Simulation summary

DFT (PBEsol) run on CsPbInBr5Cl [P1] (remark: doubtful) finished: mean electron mass = 0.97 m_e
DFT (r2SCAN) run on R-Nb2O5, ε_[001] = +2.4%, uniaxial finished: mean electron mass = 0.78 m_e; vs experiment: unstrained Nb2O5 (phase not stated): electron mass = 3 m_e (density-of-states)